Simulation summary

H_i in a-InGaSnZnO (In:Ga:Sn:Zn = 2:1:1:2), mean over samples, Fermi level at the conduction band minimum, against ½H2; HSE (remark: a learned potential made the glass; the activation energy is too high, to judge by measurements on In-Ga-Zn oxides); formation energy of the most stable site plus percolation barrier for migration, charge +1: 0.15 eV
interstitial H in amorphous In-Ge oxide (In:Ge = 5:1), 155-atom sample no. 2, Fermi level at the conduction band minimum, against ½H2; r²SCAN (remark: a learned potential made the glass; the activation energy is too high, to judge by measurements on In-Ga-Zn oxides; corrected for the glass's own relaxation); formation energy of the most stable site plus percolation barrier for migration, charge +1: -0.54 eV